compound, symmetry, case, method, remark, residual resistivity [μΩ cm], residual resistivity per defect concentration [μΩ cm per % of sites]
titanium(IV) carbide, Fm-3m, "randomly distributed substitutional O on C sites, mean over directions with stationary atoms, defect-to-lattice-site ratio 2.9:100, or 6% of the carbon positions", LDA + Kubo-Greenwood on PBEsol geometries, "not checked against measurements; over 15% unsure, as the sampled cells differ; the extrapolation to zero broadening is over 20% unsure; may be somewhat high, as the method gives the perfect crystal a resistivity too", 40.5, 14